r2SCAN+rVV10 run on F-43m ZnSe(110) on C2/c V2Se9(110) finished: W_sep = 0.294 J m-2, shortest nearest-neighbor distance across the interface = 2.44 Å, interfacial dipole shift = 0.384 eV
r2SCAN+rVV10 run on tetragonal ZrO2(001) deposited on cubic Sc2O3(100) finished: W_sep = 1.89 J m-2, shortest nearest-neighbor distance across the interface = 2.12 Å, interfacial dipole shift = 0.487 eV
r2SCAN+rVV10 run on orthorhombic Co2Si(101) deposited on cubic ZnS(110) finished: shortest nearest-neighbor distance across the interface = 2.10 Å, interfacial dipole shift = 0.332 eV
r2SCAN+rVV10 with HSE06 band edges run on cubic SrS(100) on a tetragonal PtS(001) substrate, coincidence cell 2 finished: valence band lineup (SrS measured from PtS) = 0.243 eV, conduction band lineup (SrS measured from PtS) = 2.09 eV